DFT results

Compound	Symmetry	Case	Theory	Remark	Result
scission of surface-bound Ru(PF2)(PF3) into surface-bound Ru(PF2) and PF3 on Ru(0001)	-	-	r²SCAN+rVV10//rev-vdW-DF2	this method puts whole depositions too far uphill	ΔE_rxn (species adsorbed separately) 0.14 eV
the first intermediate in the aqueous cleavage of the Si-N bond of Si(OH)F2-NHSiH3 (a cluster model of silicon nitride) by HF with H3O⁺	-	3 further explicit waters, etchant at 1 mol/L, its parts already together, associative path; at this point: adduct	ωB97M-V/SMD//B3LYP-D4	-	Wiberg bond index (WBI) for the Si-N bond to the departing group 0.73; partial charge on the central Si from IAO population analysis 1.99 e; intrinsic atomic orbital (IAO) charge of the departing nitrogen -1.18 e
gaseous Nb(OEt)	-	name: ethoxoniobium	binary-encounter-Bethe (BEB) theory on Hartree-Fock orbitals with an ωB97M-V threshold	not checked against measurements; Hartree-Fock's electronic state may differ from DFT's	total electron-impact ionization cross section at the peak 12.9 Å²; incident electron energy at maximum ionization cross section 70 eV
zinc-blende AlP	F-43m	Zn on Al's site, in the growth that favours it most, with chemical potentials relative to the elements of -0.2 eV for Zn and -1.1 eV for Al	r²SCAN with HSE06 band edges	not checked against measurements	defect formation energy at the valence band maximum (q = 0) 1.03 eV; defect formation energy at the valence band maximum (q = -1) 1.53 eV; defect formation energy with E_F halfway between the VBM and CBM 0.39 eV